Q: What does r2SCAN give for Sc3MnRh4 in R-3m, No. 166?
A: The colour parameter L* is 75, the redness (a*) is 4, the b* is 12 and the C* is 12.

Task: estimate the r²SCAN+U result for CaCr(PO4)2 in P-3, No. 147.
Answer: net magnetization 0.17 T

Q: What does r²SCAN+U give for MnFeNb4O12 in P21, No. 4?
A: The bulk/shear modulus ratio is 2.54, the v_l is 6.59 km/s, the transverse wave speed c_T is 3.35 km/s, the mean sound velocity v_m is 3.75 km/s, the T_Debye is 493 K and the minimum lattice thermal conductivity is 1.4 W/mK.

Q: What does r2SCAN give for RhGa2Al6 in P-62m, No. 189?
A: The bulk elastic modulus is 91 GPa.